r2SCAN + SOC run on Ag2PdF6 (P-31m) finished: r²SCAN energy gap with spin-orbit interaction = 1.23 eV
r2SCAN + SOC run on monoclinic LiPbLaSe₃ (P2₁/m) finished: r²SCAN energy gap with spin-orbit interaction = 1.82 eV
r2SCAN + SOC run on Zn3B7O13F (R3c) finished: r²SCAN energy gap with spin-orbit interaction = 5.04 eV
r2SCAN + SOC run on orthorhombic calcium hafnium sulfide (Pnma) finished: r²SCAN energy gap with spin-orbit interaction = 1.77 eV
r2SCAN + SOC run on monoclinic C₃H₇N₉O (P2₁/c) finished: r²SCAN energy gap with spin-orbit interaction = 3.27 eV
r2SCAN + SOC run on PaHTeS (R3m) finished: r²SCAN energy gap with spin-orbit interaction = 0.80 eV
r2SCAN + SOC run on orthorhombic Rb₂AgCuF₈ (Immm) finished: r²SCAN energy gap with spin-orbit interaction = 1.93 eV
r2SCAN + SOC run on rhombohedral K₅CuAs₂ (R3̄m) finished: r²SCAN energy gap with spin-orbit interaction = 1.16 eV
r2SCAN + SOC run on triclinic C₁₇H₉F₄N (P1̄) finished: r²SCAN energy gap with spin-orbit interaction = 3.03 eV
r2SCAN + SOC run on monoclinic Ca₂ScF₇ (P2₁/c) finished: r²SCAN energy gap with spin-orbit interaction = 7.20 eV
r2SCAN + SOC run on tetragonal HgInAlSe₄ (I4̄) finished: r²SCAN energy gap with spin-orbit interaction = 1.30 eV
r2SCAN + SOC run on cubic Ra₂ZrSnO₆ (Fm3̄m) finished: r²SCAN energy gap with spin-orbit interaction = 4.43 eV
r2SCAN + SOC run on trigonal CsAu₃Se₂ (P3̄m1) finished: r²SCAN energy gap with spin-orbit interaction = 1.84 eV
r2SCAN + SOC run on monoclinic cesium hydroselenide (P2₁/m) finished: r²SCAN energy gap with spin-orbit interaction = 2.77 eV
r2SCAN + SOC run on triclinic (C₄H₁₀O₂N)Cl·H₂O (P1) finished: r²SCAN energy gap with spin-orbit interaction = 5.47 eV
r2SCAN + SOC run on CsAcZnO3 (P21/m) finished: r²SCAN energy gap with spin-orbit interaction = 2.43 eV
r2SCAN + SOC run on paralaurionite (lead hydroxide chloride) finished: r²SCAN energy gap with spin-orbit interaction = 2.99 eV
r2SCAN + SOC run on TlAsS2 (P21/c) finished: r²SCAN energy gap with spin-orbit interaction = 1.69 eV [measured: band gap 1.8 eV (lorandite)]
r2SCAN + SOC run on rhombohedral Ac₆MoO₁₂ (R3̄) finished: r²SCAN energy gap with spin-orbit interaction = 2.56 eV
r2SCAN + SOC run on C14H13BrO3 (P-1) finished: r²SCAN energy gap with spin-orbit interaction = 3.48 eV
r2SCAN + SOC run on orthorhombic C₄H₂O₃ (P2₁2₁2₁) finished: r²SCAN energy gap with spin-orbit interaction = 3.04 eV
r2SCAN + SOC run on orthorhombic Na₃Al₂(PO₄)₂F₃ (Cmc2₁) finished: r²SCAN energy gap with spin-orbit interaction = 5.61 eV
r2SCAN + SOC run on K3Bi2V3O12 (C2/c) finished: r²SCAN energy gap with spin-orbit interaction = 2.98 eV
r2SCAN + SOC run on orthorhombic YVIr₂Sb₂ (Pmn2₁) finished: r²SCAN energy gap with spin-orbit interaction = 0.45 eV
r2SCAN + SOC run on CsCl-type rubidium iodide finished: r²SCAN energy gap with spin-orbit interaction = 4.20 eV [measured: RbI (rocksalt, Fm-3m): band gap 6.1 eV]
r2SCAN + SOC run on dolomite-type BaTi(BO3)2 (R-3) finished: r²SCAN energy gap with spin-orbit interaction = 2.91 eV
r2SCAN + SOC run on triclinic K₇(P₆O₁₈)(NO₃)·H₂O (P1) finished: r²SCAN energy gap with spin-orbit interaction = 4.31 eV
r2SCAN + SOC run on K2LiVSe4 (Fddd) finished: r²SCAN energy gap with spin-orbit interaction = 1.33 eV
r2SCAN + SOC run on orthorhombic K₅OIBr₂ (Immm) finished: r²SCAN energy gap with spin-orbit interaction = 1.78 eV
r2SCAN + SOC run on β-PbAlO(BO₃) finished: r²SCAN energy gap with spin-orbit interaction = 2.97 eV
r2SCAN + SOC run on monoclinic C₄H₆N₈O₈ (P2₁) finished: r²SCAN energy gap with spin-orbit interaction = 4.05 eV
r2SCAN + SOC run on In5As3S3 (Pmm2) finished: r²SCAN energy gap with spin-orbit interaction = 0.66 eV